First-principles data

r2SCAN meta-GGA gives Al on Zn's site in zinc-blende ZnSe (F-43m) (charge +1) a d(Al–Se) for the 4 closest Se atoms of 2.41 Å and an Al–Se stretching force constant for the 4 nearest Se neighbors of 5.8 eV/Å².